When amorphous Ta<sub>2</sub>O<sub>5</sub>-Al<sub>2</sub>O<sub>3</sub>-TiO<sub>2</sub> (molar ratio 30.2:28.6:41.3) is calculated with r2SCAN+rVV10 (remark: a learned potential made the glass), the harmonic heat capacity (500 K) is 0.526 J/(g K) and the harmonic heat capacity (600 K) is 0.549 J/(g K).
We ran r2SCAN+rVV10 on amorphous Se<sub>64</sub>Sb<sub>22</sub>Ge<sub>14</sub> (remark: a learned potential made the glass) and found that its harmonic heat capacity (500 K) is 0.280 J/(g K) and its harmonic heat capacity (600 K) is 0.282 J/(g K).